DFT results

When GaInPoSe<sub>2</sub> (#9) is calculated with DFT (PBEsol), the Hill-averaged shear modulus G<sub>H</sub> is 11.54 GPa, the Young's modulus E in the Hill approximation is 28.62 GPa, the Poisson's ratio (Voigt–Reuss–Hill average) is 0.241, the polycrystalline longitudinal sound velocity is 2.400 km s⁻¹ and the aggregate shear-wave velocity V<sub>S</sub> is 1.403 km s⁻¹.
We ran DFT (PBEsol) on Ga<sub>2</sub>In<sub>2</sub>PSb<sub>3</sub> (#8) and found that its Hill-averaged shear modulus G<sub>H</sub> is 27.68 GPa, its Young's modulus E in the Hill approximation is 70.49 GPa, its Poisson's ratio (Voigt–Reuss–Hill average) is 0.273, its Vickers hardness (empirical model) is 4.180 GPa, its polycrystalline longitudinal sound velocity is 4.030 km s⁻¹ and its aggregate shear-wave velocity V<sub>S</sub> is 2.251 km s⁻¹.
We ran MACE-MPA-0 (machine-learned potential) on VGe<sub>2</sub>W<sub>3</sub> (#123) and found that its Hill-averaged shear modulus G<sub>H</sub> is 70.77 GPa, its Young's modulus E in the Hill approximation is 191.5 GPa, its elastic stiffness coefficient c<sub>11</sub> is 315.7 GPa, its elastic stiffness coefficient c<sub>12</sub> is 167.6 GPa, its elastic stiffness coefficient c<sub>13</sub> is 180.3 GPa and its elastic stiffness coefficient c<sub>33</sub> is 270.5 GPa.
We ran EAM (force field) on Pd8NiPt (Cmmm) and found that its Hill-averaged shear modulus G<sub>H</sub> is 55.61 GPa, its Young's modulus E in the Hill approximation is 152.3 GPa, its ω<sub>max</sub>(Γ) of the simulation cell is 219.2 cm-1, its mixing energy relative to Pd<sub>4</sub>Ni and Pd<sub>4</sub>Pt in the I4/mmm structure is -4.869 meV per atom, its Poisson's ratio (Voigt–Reuss–Hill average) is 0.369 and its polycrystalline longitudinal sound velocity is 4.578 km s⁻¹.
When Ca2MgSe3 (Cc) is calculated with DFT (PBEsol), the Hill-averaged shear modulus G<sub>H</sub> is 5.96 GPa, the Young's modulus E in the Hill approximation is 16.97 GPa, the ω<sub>max</sub>(Γ) of the simulation cell is 268.7 cm-1, the mixing energy relative to MgSe and CaSe in the F-43m structure is 14.15 meV per atom, the Poisson's ratio (Voigt–Reuss–Hill average) is 0.424 and the polycrystalline longitudinal sound velocity is 3.882 km s⁻¹.
When MgCd6O7 (Imm2) is calculated with DFT (PBEsol), the Hill-averaged shear modulus G<sub>H</sub> is 19.00 GPa, the Young's modulus E in the Hill approximation is 53.78 GPa, the ω<sub>max</sub>(Γ) of the simulation cell is 521.5 cm-1, the Poisson's ratio (Voigt–Reuss–Hill average) is 0.415, the polycrystalline longitudinal sound velocity is 4.585 km s⁻¹ and the aggregate shear-wave velocity V<sub>S</sub> is 1.746 km s⁻¹.
We ran MACE-MPA-0 (machine-learned potential) on Rh<sub>5</sub>W<sub>3</sub> (#38) and found that its Hill-averaged shear modulus G<sub>H</sub> is 141.1 GPa, its Young's modulus E in the Hill approximation is 368.7 GPa, its ω<sub>max</sub>(Γ) of the simulation cell is 216.8 cm-1, its Poisson's ratio (Voigt–Reuss–Hill average) is 0.306, its polycrystalline longitudinal sound velocity is 5.783 km s⁻¹ and its aggregate shear-wave velocity V<sub>S</sub> is 3.055 km s⁻¹.
We ran MACE-MPA-0 (machine-learned potential) on Sc3AuO6 (P-1) and found that its Hill-averaged shear modulus G<sub>H</sub> is 61.22 GPa, its Young's modulus E in the Hill approximation is 159.6 GPa, its Poisson's ratio (Voigt–Reuss–Hill average) is 0.304, its polycrystalline longitudinal sound velocity is 6.027 km s⁻¹, its aggregate shear-wave velocity V<sub>S</sub> is 3.200 km s⁻¹ and its elastic-constant Debye temperature T<sub>D</sub> is 466.6 K.
When PbSnNi<sub>2</sub>O<sub>6</sub> (#146) is calculated with HISS, the Hill-averaged shear modulus G<sub>H</sub> is 80.99 GPa, the Young's modulus E in the Hill approximation is 212.2 GPa, the ω<sub>max</sub>(Γ) of the simulation cell is 667.7 cm-1, the highest spin moment of any atom is 1.780 Bohr magnetons, the Poisson's ratio (Voigt–Reuss–Hill average) is 0.310 and the polycrystalline longitudinal sound velocity is 6.085 km s⁻¹.
When Au2GeSe3 (Cc) is calculated with MACE-MPA-0 (machine-learned potential), the Hill-averaged shear modulus G<sub>H</sub> is 10.63 GPa, the Young's modulus E in the Hill approximation is 27.48 GPa, the Poisson's ratio (Voigt–Reuss–Hill average) is 0.292, the polycrystalline longitudinal sound velocity is 2.197 km s⁻¹, the aggregate shear-wave velocity V<sub>S</sub> is 1.191 km s⁻¹ and the elastic-constant Debye temperature T<sub>D</sub> is 133.6 K.
When NbGaBa<sub>2</sub>O<sub>6</sub> (#225) is calculated with r2SCAN meta-GGA, the Hill-averaged shear modulus G<sub>H</sub> is 93.49 GPa, the Young's modulus E in the Hill approximation is 237.0 GPa, the elastic stiffness coefficient c<sub>11</sub> is 258.4 GPa, the elastic stiffness coefficient c<sub>12</sub> is 125.5 GPa and the elastic stiffness coefficient c<sub>44</sub> is 117.5 GPa.
We ran PET-OMAD-S (machine-learned potential) on Ru<sub>2</sub>LaSrGe<sub>2</sub> (#99) and found that its Hill-averaged shear modulus G<sub>H</sub> is 42.38 GPa, its Young's modulus E in the Hill approximation is 102.3 GPa, its elastic stiffness coefficient c<sub>11</sub> is 150.7 GPa, its elastic stiffness coefficient c<sub>12</sub> is 55.13 GPa, its elastic stiffness coefficient c<sub>13</sub> is 26.91 GPa and its elastic stiffness coefficient c<sub>33</sub> is 63.92 GPa.